Simulation summary

r2SCAN with semicore states run on amorphous InGaZnO4 of low density (5.24 g/cm³), O atom (bonded to 2 In and 1 Ga at 1.81 to 2.20 Å), defect-free, quenched sample 5 (remark: such values missed their lab check; a learned potential made the glass) finished: ¹⁷O C_Q = 5.61 MHz